{"formula": "magnesium aluminium oxide spinel", "sg": "Fd-3m, #227", "xc": "derived from r2SCAN and from the RPA on formation and cohesion (on r2SCAN's orbitals)", "absolute difference between the RPA and DFT formation energies [eV atom⁻¹]": 0.11}
{"formula": "Ni3GaAl", "sg": "C2/m", "xc": "derived from r2SCAN and from the RPA on formation and cohesion (on r2SCAN's orbitals)", "absolute difference between the RPA and DFT formation energies [eV atom⁻¹]": 0.00}